Computed values

GGA-PBEsol predicts that PrRuSi in P4/nmm (remark: 4f moments left out) has a magnetic moment of 0.00 μB/atom.

r²SCANh gives Ag<sub>4</sub>In<sub>2</sub>Mg<sub>13</sub>PbTe<sub>20</sub> in I-4 a magnetic moment of 0.00 μB/atom.

r²SCAN+rVV10 gives cinnabar (HgS) in P3121 a magnetic moment of 0.00 μB/atom.

HSE06 gives Ca<sub>4</sub>CoLa<sub>3</sub>Mn<sub>7</sub>O<sub>24</sub> in R3 a magnetic moment of 0.08 μB/atom.

r²SCAN gives Al<sub>2</sub>Ba<sub>6</sub>Ga<sub>10</sub>O<sub>25</sub> in P1 a magnetic moment of 0.00 μB/atom.

r²SCAN gives Cu<sub>3</sub>S<sub>2</sub>Se<sub>2</sub>Ta in F-43m a magnetic moment of 0.00 μB/atom.

r²SCAN gives Au<sub>6</sub>LiNi in Pmmm (remark: the magnetic order is undecided) a magnetic moment of 0.03 μB/atom.

r²SCAN predicts that YFe11Si in Imm2 has a magnetic moment of 2.12 μB/atom.

r²SCAN gives Nb3Au in P4/mmm a magnetic moment of 0.00 μB/atom.

r²SCAN predicts that Cu<sub>7</sub>Ni<sub>4</sub>Zn in P6<sub>3</sub> (remark: the magnetic order is undecided) has a magnetic moment of 0.09 μB/atom.

r²SCAN gives Al<sub>5</sub>BiMn<sub>4</sub> in P4/nmm a magnetic moment of 0.00 μB/atom.

r²SCAN gives B<sub>3</sub>InScZr in P-3m1 a magnetic moment of 0.00 μB/atom.